{"compound": "B2Fe3Hf", "space_group": "P6/mmm, no. 191", "method": "r2SCAN meta-GGA", "sizes of spin moments (with spin-orbit coupling, Hf) [μB]": 0.25, "sizes of spin moments (with spin-orbit coupling, Fe) [μB]": 1.68, "net spin moment (with spin-orbit coupling) [μB per formula unit]": 4.37}
{"compound": "Co5TaV2", "space_group": "I4/mmm, no. 139", "method": "r2SCAN meta-GGA", "sizes of spin moments (with spin-orbit coupling, V) [μB]": 0.55, "net spin moment (with spin-orbit coupling) [μB per formula unit]": 8.15}